Q: What does r²SCAN give for fcc Cu symmetric tilt Σ5 (210)/[001] GB with Ge solute (most stable site, one solute atom per 0.86 nm²)?
A: The nearest Cu neighbor distance of the Ge solute is 2.27 Å, the Bader charge on the Ge solute atom is -0.05 e and the Ge solute Voronoi volume is 12.2 Å³.